Calculated properties

Within DD-r2SCAN, a Mn substitutional on Si in sinoite (Si2N2O) (N↑ − N↓ equivalent to 4 μB at q = -1 and 5 μB at q = -2) is found to have a total mass-weighted distortion ΔQ (-1/-2) of 2.12 amu^½ Å and a maximum atomic displacement between charge states -1 and -2 of 0.23 Å. Within transition-state theory on HSE06-D3(BJ)//r2SCAN+rVV10 with a CCSD(T) cluster correction, the etch step (*C)3Si• + CHF3(g) → (*C)3SiF + CHF2(g) (the dangling bond taking F from CHF3) on hydrogen-terminated 4H-SiC(0001) with one Si-H bond per top-layer Si atom (simulation box with 0.98 nm² in-plane area) (remark: this method missed its lab check on barriers; on the hexagonally stacked one of this polytype's two terraces; semilocal DFT tends to lower or remove radicals' barriers) is found to have a log10 of the reaction rate per free site in s⁻¹ from the gas phase at 1 Torr and 25 °C of -19.3, a log10 of the reaction rate per free site in s⁻¹ from the gas phase at 1 Torr and 250 °C of -9.8, a log10 of the reaction rate per free site in s⁻¹ from the gas phase at 1 Torr and 600 °C of -4.4 and a log₁₀[k(25 °C)/s⁻¹] for reaction from the adsorbed complex of -10.8. An In atom (with a share of the trapped electrons; neighbours O at 2.16, 2.30, 2.44, 2.47 and 2.56 Å; nearest metal Zn at 2.69 Å; 1.86 Å from the defect) at an O vacancy holding one H (charge -1; as H on metal; the missing O was bonded to 1 In and 2 Zn; nearest metals Zn at 1.8 Å, In at 1.9 Å, Zn at 1.9 Å, In at 3.1 Å and Ga at 3.5 Å) in amorphous In-Ga-Zn oxide (In:Ga:Zn = 3:1:2) was studied in r2SCAN (remark: a learned potential made the glass; it may ionize in a larger cell; metals trap two of the electrons, and in HSE06 such forms are almost never as stable as charge +1), where its additional s electron count in the atom's sphere compared with its defect-free value equals 0.22. Within r2SCAN with HSE06 band edges, a K substitutional on B in c-BAs (optimal growth conditions for doping, K at -1.74 eV and B at -0.24 eV on a chemical-potential scale where the pure elements are 0) (remark: not converged with the cell's size; not checked against measurements) is found to have a formation energy in the 0 charge state with the Fermi level at the valence band maximum of 8.75 eV, a formation energy in the -1 charge state with the Fermi level at the valence band maximum of 9.73 eV, a formation energy in the -2 charge state with the Fermi level at the valence band maximum of 11.24 eV and an E_form (E_F at midgap) of 8.75 eV. Within RPBE//r2SCAN+rVV10, the reaction BCl* → B* + Cl* (decomposition of an adsorbed fragment; the group's Cl moves to a surface Si atom that is two bonds from its site) bridging the two atoms of one dimer (Si and Si) on otherwise clean Si0.5Ge0.5(001)-2×1, strained to the lattice of Si (−2.0%) (2.36 nm² cell) (remark: not checked against measurements; one random arrangement of the alloy) is found to have an energy of reaction of 0.48 eV. Within r2SCAN, a freestanding 2-nm-diameter nanowire oriented along the [110] direction of MoSi2 (I4/mmm) (106 atoms per unit cell, composition Mo36Si70) (remark: magnetic here, unlike the bulk, perhaps spuriously) is found to have an average bond length change upon relaxation from the ideal cut of -0.7 % and a maximum wire width measured from nucleus to nucleus of 19.5 Å. The etch step H(g) → H (on the site's own Si), with the surface's N-Si parted (the first reaction of H• near the Si-N back bond (to *NH) of (*N)2(*NH)SiF) on β-Si3N4(0001) surface with 6.0 F atoms and 6.0 NH groups per nm² (simulation box with 1.50 nm² in-plane area) was studied in transition-state theory on HSE06-D3(BJ)//r2SCAN+rVV10 (remark: this method missed its lab check on barriers; a lower path may exist; another bond may react more easily; semilocal DFT tends to lower or remove radicals' barriers; the saddle may be that of another motion), where its log10 of the reaction rate per free site in s⁻¹ from the gas phase at 1 Torr and 25 °C equals -25.7, its log10 of the reaction rate per free site in s⁻¹ from the gas phase at 1 Torr and 250 °C equals -12.7 and its log10 of the reaction rate per free site in s⁻¹ from the gas phase at 1 Torr and 600 °C equals -5.9. An In atom (with a share of the trapped electrons; neighbours O at 2.09, 2.10, 2.21, 2.32 and 2.49 Å; nearest metal In at 2.89 Å; 4.07 Å from the defect) at interstitial H (charge -1; as a hydroxyl; nearest metals Zn at 2.6 Å, In at 2.7 Å, In at 3.0 Å, In at 3.1 Å and In at 3.1 Å) in a-In–Ga–Zn–O with cation ratio In:Ga:Zn = 2:1:1 was studied in HSE06 ΔSCF on r2SCAN geometries (remark: not checked against measurements; a learned potential made the glass; metals trap two of the electrons, and in HSE06 such forms are almost never as stable as charge +1; includes a lasting rearrangement of the glass; without the cell's charged background, about 0.2 eV higher per unit of positive charge), where its In 3d chemical shift in binding energy, referenced to the average of all In sites in the defect-free film equals -0.55 eV.